With LDA, we obtain for a neutral Zn vacancy (site 2 of 3) in 6H-ZnS (P63mc) (36-atom cell, S-rich) a defect formation energy of 2.29 eV.
With LDA, we obtain for a sheet of WSTe (P63mc) (1 layer) (remark: doubtful) an electron affinity of 3.32 eV.
Calculations on monoclinic NbS$_4$W (Pm) with r²SCAN (remark: doubtful: it includes the strain energy of another functional's geometry) yield a formation energy from the elements of -1.05 eV per atom.
Calculations on a sheet of SnBiSbS4 with r²SCAN (remark: doubtful) yield an electron affinity of 5.17 eV.
With r²SCAN, we obtain for the (101) surface of tetragonal CoMo (P4/mmm) (film thickness 12.8 Å) (remark: doubtful: it includes the strain energy of another functional's geometry) a surface energy per unit area of 2.84 J m-2.
Calculations on orthorhombic CoFe$_5$Ga$_2$Ti$_4$ (Amm2) with PBE (remark: doubtful) yield a crystal density of 6.979 g cm⁻³, a mean NN distance of 2.499 angstrom, a lattice constant a of 7.887 angstrom, a cell length b of 4.832 angstrom, a lattice parameter c of 8.355 angstrom and an average distance from Fe to its 12 nearest neighbors of 2.623 angstrom.
With AM05, we obtain for substitutional niobium on the titanium site (Nb$_\text{Ti}$) in hexagonal CuNa$_2$S$_4$Ti (P$\bar{6}$m2) (substituted fraction x = 1/4) (remark: doubtful: it includes the strain energy of another functional's geometry) a substitutional energy of 0.71 eV.
Calculations on the (11$\bar{2}$0) surface of wurtzite tin carbide (P6$_3$mc) (H-terminated 7.1 Å slab) with PBEsol yield a z$_{max}$ − z$_{min}$ of the non-H nuclei in the slab of 5.319 angstrom and a shortest distance between non-H atoms of 2.156 angstrom.
Calculations on the (001) surface of rock-salt barium oxide (Fm$\bar{3}$m) (film thickness 13.7 Å) with LDA yield a VBM depth below vacuum of 3.47 eV. As measured, BaO (Fm-3m) has an ionisation energy of 5 eV (photoemission threshold).
Calculations on the (11-20) surface of Y2OTe2 (P-6m2) (6.0 Å film) with PBE yield an electron affinity of 3.57 eV.
Calculations on orthorhombic Li$_2$ScTa (Pmm2) with PBE yield an electronic density of states near the Fermi level (within about 0.4 eV) of 0.877 states/eV per atom, a polycrystalline shear modulus in the Voigt-Reuss-Hill approximation of 16.33 GPa and an E$_{Hill}$ of 44.34 GPa.
With AM05, we obtain for tetragonal F$_2$NaRb (P4/mmm) a volume of 19.1 Å³ per atom.
With PBEsol, we obtain for the (010) surface of HfZrTi2O8 (Imm2) (10.1 Å film) a VBM depth below vacuum of 7.13 eV.
Calculations on a neutral titanium vacancy defect (Vac$_\text{Ti}$) in trigonal GePdTi (P31m) (27-atom host supercell) with PBEsol yield an average displacement of first-nearest-neighbor atoms away from the defect site of 0.005 angstrom and a largest atomic shift in the host crystal of 0.561 angstrom.
Calculations on the (010) surface of orthorhombic GeNi$_2$Si (Pmc2$_1$) (film thickness 11.2 Å) with LDA (remark: doubtful: it includes the strain energy of another functional's geometry) yield a surface energy per unit area of 2.40 J m-2.
With RPBE+D3, we obtain for trigonal CdMg$_3$Te$_6$Zn$_2$ (P31m) (remark: doubtful: it includes the strain energy of another functional's geometry) a formation energy from the elements of -0.61 eV per atom.
With LDA, we obtain for the (010) surface of Co9Cu (Amm2) (12.5 Å film) a total magnetic moment per atom of 1.49 Bohr magnetons per atom.
With PBEsol, we obtain for the (100) surface of MgHg4Te5 (I-4m2) (6.9 Å film) an electron affinity of 4.15 eV.
With PBEsol, we obtain for a neutral Mo vacancy in beta-MoB (Cmcm) (28-atom cell) an electronic density of states near the Fermi level (within about 0.4 eV) of 0.409 states/eV per atom.
Calculations on a sheet of Sn2SSe (P21/m) (2 layers) with PBE0@PBE yield a computed minimum direct band gap of 1.962 eV.
With PBEsol, we obtain for cubic LiNaTe$_4$Zn$_3$ (P$\bar{4}$3m) a volume of 27.1 Å³ per atom.
Calculations on CsTlIBr2 (P4/mmm, tetragonal) with RPBE yield an electronic density of states near the Fermi level (within about 0.4 eV) of 0.252 states/eV per atom.
Calculations on the (11$\bar{2}$0) surface of rhombohedral Al$_3$As$_5$GaIn (R3m) (film thickness 8.2 Å) with LDA yield an electron affinity of 4.31 eV.
With PBE+rVV10L, we obtain for a (10-10) film of InSc2N3 (about 11 Å thick ({211} on the underlying cubic axes), with Sb for the outermost N) an electronic density of states near the Fermi level (within about 0.2 eV) of 0.296 states/eV per atom.